Computed values

r²SCAN+rVV10 with HSE06 band edges run on Au(001)–MgO(001) interface finished: electron barrier = 4.27 eV
r²SCAN+rVV10 with HSE06 band edges run on film of fluorite-type PrH₂(110) on tetragonal Zr₃GeO₈(101) (remark: this method failed a lab check: a barrier's change between two metals on one substrate; 4f levels left out) finished: electron barrier = 0.97 eV, hole barrier = 4.75 eV
r²SCAN+rVV10 with HSE06 band edges run on film of rhombohedral PdCoO₂(0001) on β-FeSi₂(201) (remark: this method failed a lab check: a barrier's change between two metals on one substrate) finished: electron barrier = 1.18 eV, hole barrier = 0.45 eV
r²SCAN+rVV10 with HSE06 band edges run on P63/mmc Ti2AlN(0001) on P2/c GdTaO4(010) (remark: this method failed a lab check: a barrier's change between two metals on one substrate; 4f levels left out) finished: electron barrier = 0.88 eV, hole barrier = 4.72 eV
r²SCAN with HSE06 band edges run on ScRu contact on 4H-SiC(0001̄) (remark: this method failed its lab check) finished: electron barrier = 1.95 eV, hole barrier = 1.18 eV
r²SCAN+rVV10 with HSE06 band edges run on monolayer ZrSe2 on Rh(100) (remark: this method failed a lab check: a barrier's change between two contacts, against spectra) finished: electron barrier = 0.385 eV, hole barrier = 0.658 eV
r²SCAN with HSE06 band edges run on YSi on GaAs(110) (remark: this method failed a lab check: a barrier's change between two contacts on one III–V crystal; this method failed a lab check: a barrier's change between two nitrides or other such compounds on Si or Ge) finished: electron barrier = 0.62 eV, hole barrier = 0.61 eV
r²SCAN+rVV10 with HSE06 band edges run on film of hexagonal MnSb(101̄0) on tetragonal SnO₂(100) (remark: this method failed a lab check: a barrier's change between two metals on one substrate) finished: electron barrier = -0.34 eV, hole barrier = 3.19 eV
r²SCAN with HSE06 band edges run on V2B3 on CdS(0001) (remark: this method failed its lab check) finished: electron barrier = 0.29 eV, hole barrier = 1.87 eV
r²SCAN with hybrid band edges run on InAs with an amorphous B₂Hf₂O₇ overlayer (remark: a learned potential made the glass; this method failed its lab check) finished: electron barrier = 4.048 eV, hole barrier = 3.04 eV
r²SCAN+rVV10 with HSE06 band edges run on I4/mmm ZrAl3(101) on R-3m RbErS2(10-14) (remark: this method failed a lab check: a barrier's change between two metals on one substrate; 4f levels left out) finished: electron barrier = 0.73 eV, hole barrier = 2.43 eV
r²SCAN with HSE06 band edges run on Ta₂Co contact on GaN(0001) (remark: this method failed its lab check) finished: electron barrier = 0.40 eV, hole barrier = 2.75 eV
r²SCAN+rVV10 with HSE06 band edges run on Co(0001)–AlN(112̄0) interface finished: electron barrier = 2.97 eV
r²SCAN with HSE06 band edges run on WSi₂ contact on Si(110), with S segregated at the interface (remark: this method failed its lab check) finished: electron barrier = 0.30 eV, hole barrier = 0.82 eV
r²SCAN+rVV10 with HSE06 band edges run on Ag(111)–Nb₂O₅(100) interface finished: electron barrier = 0.34 eV
r²SCAN with HSE06 band edges run on IrSn₂ contact on AlN(0001̄) (remark: this method failed its lab check) finished: electron barrier = 3.07 eV, hole barrier = 2.53 eV